Calculated properties

crystal  symmetry  method  σ_abs/V for a small spherical nanoparticle in water at λ = 400–700 nm [μm²/μm³]  σ_abs/V for a small spherical nanoparticle in water at λ = 700–1350 nm [μm²/μm³]
Ti2RhAl3  P63/mmc  DFT (r2SCAN)  17  4.6
tetragonal Al2Ag  #129  DFT (r2SCAN)  3.7  1.9
tetragonal SnRu5Zr4  #123  DFT (r2SCAN)  9.1  4.1
ZnIn2  Fm-3m  DFT (r2SCAN)  8.4  1.9